Calculated properties

## Cd2HgZnS4 [P-4m2]
DFT (PBEsol) results
C$_{13}$: 57.69 GPa
C$_{33}$: 82.45 GPa
C$_{44}$: 28.59 GPa
ν (Hill average): 0.360
longitudinal wave velocity of the polycrystalline aggregate: 4.080 km/s
v$_t$ (polycrystal): 1.907 km/s

## CoPt8 [I4/mmm]
r2SCAN meta-GGA results
C$_{13}$: 218.2 GPa
C$_{33}$: 340.6 GPa
C$_{44}$: 109.9 GPa
highest spin magnetic moment among all atomic sites: 2.339 Bohr magnetons
ν (Hill average): 0.348
longitudinal wave velocity of the polycrystalline aggregate: 4.335 km/s

## IrLiTe$_2$ [R$\bar{3}$m, no. 166]
DFT (PBEsol) results
C$_{13}$: 26.54 GPa
C$_{33}$: 40.71 GPa
C$_{44}$: 13.16 GPa
ν (Hill average): 0.293
longitudinal wave velocity of the polycrystalline aggregate: 3.018 km/s
v$_t$ (polycrystal): 1.631 km/s

## LaCaSe$_2$ [P4/mmm, no. 123]
DFT-LDA results
C$_{13}$: 18.68 GPa
C$_{33}$: 169.9 GPa
C$_{44}$: 22.99 GPa
ν (Hill average): 0.269
longitudinal wave velocity of the polycrystalline aggregate: 4.731 km/s
v$_t$ (polycrystal): 2.659 km/s

## PbNa$_2$S$_2$ [P$\bar{3}$m1, no. 164]
DFT (PBEsol) results
C$_{13}$: 30.39 GPa
C$_{33}$: 55.13 GPa
C$_{44}$: 26.23 GPa
ν (Hill average): 0.288
longitudinal wave velocity of the polycrystalline aggregate: 3.949 km/s
v$_t$ (polycrystal): 2.156 km/s

## InSiCN [P3m1]
DFT (PBEsol) results
C$_{13}$: 80.95 GPa
C$_{33}$: 422.9 GPa
C$_{44}$: 72.59 GPa
ν (Hill average): 0.260
calculated Vickers hardness (empirical relation): 14.91 GPa
longitudinal wave velocity of the polycrystalline aggregate: 7.372 km/s

## NbCu3 [I4/mmm]
r2SCAN meta-GGA results
C$_{13}$: 163.1 GPa
C$_{33}$: 203.1 GPa
C$_{44}$: 101.3 GPa
ν (Hill average): 0.362
longitudinal wave velocity of the polycrystalline aggregate: 5.259 km/s
v$_t$ (polycrystal): 2.448 km/s

## Ir$_2$TaMg [P4/mmm, no. 123]
DFT (PBEsol) results
C$_{13}$: 133.7 GPa
C$_{33}$: 213.5 GPa
C$_{44}$: 112.3 GPa
directionally averaged bare plasma frequency: 6.530 eV
intraband plasma frequency ω$_p$ (E ∥ ab): 5.833 eV
ħω_p,c: 7.737 eV

## stannite copper cadmium germanium sulfide
DFT (PBEsol) results
C$_{13}$: 67.10 GPa
C$_{33}$: 99.47 GPa
C$_{44}$: 40.06 GPa
ν (Hill average): 0.336
longitudinal wave velocity of the polycrystalline aggregate: 5.038 km/s
v$_t$ (polycrystal): 2.503 km/s

## Rh$_2$RuTa [P4/mmm, no. 123]
DFT (PBEsol) results
C$_{13}$: 215.8 GPa
C$_{33}$: 463.9 GPa
C$_{44}$: 211.8 GPa
ν (Hill average): 0.267
longitudinal wave velocity of the polycrystalline aggregate: 6.031 km/s
v$_t$ (polycrystal): 3.402 km/s

## GaIn$_5$P$_6$ [P3m1, no. 156]
DFT (PBEsol) results
C$_{13}$: 37.21 GPa
C$_{33}$: 140.0 GPa
C$_{44}$: 27.98 GPa
ν (Hill average): 0.289
calculated Vickers hardness (empirical relation): 5.087 GPa
longitudinal wave velocity of the polycrystalline aggregate: 4.920 km/s

## vanadium monoselenide [P$\bar{6}$m2, no. 187]
r2SCAN meta-GGA results
C$_{13}$: 83.14 GPa
C$_{33}$: 345.9 GPa
C$_{44}$: 108.7 GPa
ν (Hill average): 0.221
longitudinal wave velocity of the polycrystalline aggregate: 6.285 km/s
v$_t$ (polycrystal): 3.760 km/s

## Cu$_2$RuW [I4/mmm, no. 139]
DFT (PBEsol) results
C$_{13}$: 192.8 GPa
C$_{33}$: 296.8 GPa
C$_{44}$: 138.1 GPa
directionally averaged bare plasma frequency: 5.726 eV
intraband plasma frequency ω$_p$ (E ∥ ab): 6.492 eV
ħω_p,c: 3.751 eV

## Al$_3$Zn [P$\bar{6}$m2, no. 187]
HISS results
C$_{13}$: 63.65 GPa
C$_{33}$: 107.5 GPa
C$_{44}$: 10.76 GPa
ν (Hill average): 0.387
longitudinal wave velocity of the polycrystalline aggregate: 5.269 km/s
v$_t$ (polycrystal): 2.261 km/s

## MgTaCu2 [P4/mmm]
DFT (PBEsol) results
C$_{13}$: 105.5 GPa
C$_{33}$: 138.6 GPa
C$_{44}$: 93.73 GPa
ν (Hill average): 0.318
longitudinal wave velocity of the polycrystalline aggregate: 4.448 km/s
v$_t$ (polycrystal): 2.296 km/s

## F6 Na1 Rh1 [R-3]
DFT (PBEsol) results
C$_{13}$: 5.98 GPa
C$_{33}$: 18.41 GPa
C$_{44}$: 11.13 GPa
highest spin magnetic moment among all atomic sites: 1.033 Bohr magnetons
ν (Hill average): 0.116
longitudinal wave velocity of the polycrystalline aggregate: 2.024 km/s

## AlHgSCl [P3m1, no. 156]
DFT-LDA results
C$_{13}$: 8.55 GPa
C$_{33}$: 34.49 GPa
C$_{44}$: 5.69 GPa
ν (Hill average): 0.287

## SrBaNa$_2$As$_2$ [P$\bar{4}$m2, no. 115]
N12 results
C$_{13}$: 14.83 GPa
C$_{33}$: 56.15 GPa
C$_{44}$: 8.53 GPa
ν (Hill average): 0.306
longitudinal wave velocity of the polycrystalline aggregate: 3.529 km/s
v$_t$ (polycrystal): 1.867 km/s

## LiNa$_3$Te$_2$ [P$\bar{4}$m2, no. 115]
DFT (PBEsol) results
C$_{13}$: 14.05 GPa
C$_{33}$: 36.69 GPa
C$_{44}$: 10.44 GPa
ν (Hill average): 0.283
longitudinal wave velocity of the polycrystalline aggregate: 3.425 km/s
v$_t$ (polycrystal): 1.883 km/s

## YNi2Ge [R-3m]
HSE06 hybrid DFT results
C$_{13}$: 70.09 GPa
C$_{33}$: 124.8 GPa
C$_{44}$: 28.20 GPa
ν (Hill average): 0.321
longitudinal wave velocity of the polycrystalline aggregate: 4.883 km/s
v$_t$ (polycrystal): 2.505 km/s

## AlIn$_2$Sc [I$\bar{4}$m2, no. 119]
HSE06 hybrid DFT results
C$_{13}$: 38.16 GPa
C$_{33}$: 133.7 GPa
C$_{44}$: 45.49 GPa
ν (Hill average): 0.226
longitudinal wave velocity of the polycrystalline aggregate: 4.795 km/s
v$_t$ (polycrystal): 2.853 km/s

## BiGaPt$_2$Zr$_2$ [I$\bar{4}$2d, no. 122]
DFT (PBEsol) results
C$_{13}$: 105.9 GPa
C$_{33}$: 201.6 GPa
C$_{44}$: 65.49 GPa
ν (Hill average): 0.317
longitudinal wave velocity of the polycrystalline aggregate: 4.372 km/s
v$_t$ (polycrystal): 2.264 km/s

## SnAu$_2$Sb [R$\bar{3}$m, no. 166]
DFT (PBEsol) results
C$_{13}$: 85.88 GPa
C$_{33}$: 96.45 GPa
C$_{44}$: 40.64 GPa
ν (Hill average): 0.413
longitudinal wave velocity of the polycrystalline aggregate: 3.110 km/s
v$_t$ (polycrystal): 1.195 km/s

## MgIn2GeO6 [R-3]
DFT (PBEsol) results
C$_{13}$: 58.25 GPa
C$_{33}$: 214.1 GPa
C$_{44}$: 69.09 GPa
ν (Hill average): 0.253
longitudinal wave velocity of the polycrystalline aggregate: 6.196 km/s
v$_t$ (polycrystal): 3.563 km/s

## MgScAuPt [P4mm]
DFT (PBEsol) results
C$_{13}$: 95.95 GPa
C$_{33}$: 140.4 GPa
C$_{44}$: 57.17 GPa
directionally averaged bare plasma frequency: 6.420 eV
intraband plasma frequency ω$_p$ (E ∥ ab): 6.238 eV
ħω_p,c: 6.769 eV

## In2GeS [R-3m]
DFT (PBEsol) results
C$_{13}$: 49.44 GPa
C$_{33}$: 91.02 GPa
C$_{44}$: 34.25 GPa
ν (Hill average): 0.386
longitudinal wave velocity of the polycrystalline aggregate: 3.645 km/s
v$_t$ (polycrystal): 1.572 km/s

## Pt$_3$ZrS$_8$ [P$\bar{3}$m1, no. 164]
rVV10 results
C$_{13}$: 25.03 GPa
C$_{33}$: 35.81 GPa
C$_{44}$: 15.16 GPa
ν (Hill average): 0.271

## SnAlCuS$_4$ [I$\bar{4}$, no. 82]
DFT (PBEsol) results
C$_{13}$: 32.73 GPa
C$_{33}$: 69.23 GPa
C$_{44}$: 32.57 GPa
ν (Hill average): 0.254
longitudinal wave velocity of the polycrystalline aggregate: 4.454 km/s
v$_t$ (polycrystal): 2.558 km/s

## LaZrPO6 [P312]
DFT (PBEsol) results
C$_{13}$: 99.30 GPa
C$_{33}$: 188.0 GPa
C$_{44}$: 57.76 GPa
ν (Hill average): 0.331
longitudinal wave velocity of the polycrystalline aggregate: 6.764 km/s
v$_t$ (polycrystal): 3.397 km/s

## YTiRh2 [P4/mmm]
DFT (PBEsol) results
C$_{13}$: 120.3 GPa
C$_{33}$: 234.9 GPa
C$_{44}$: 42.71 GPa
directionally averaged bare plasma frequency: 4.361 eV
intraband plasma frequency ω$_p$ (E ∥ ab): 4.162 eV
ħω_p,c: 4.734 eV

## AuRhO2 [R-3m]
DFT-LDA results
C$_{13}$: 177.5 GPa
C$_{33}$: 397.7 GPa
C$_{44}$: 32.59 GPa
ν (Hill average): 0.387
longitudinal wave velocity of the polycrystalline aggregate: 4.947 km/s
v$_t$ (polycrystal): 2.127 km/s

## TaZnGaGe [I-4m2]
HISS results
C$_{13}$: 65.82 GPa
C$_{33}$: 267.9 GPa
C$_{44}$: 78.69 GPa
ν (Hill average): 0.250
longitudinal wave velocity of the polycrystalline aggregate: 5.061 km/s
v$_t$ (polycrystal): 2.923 km/s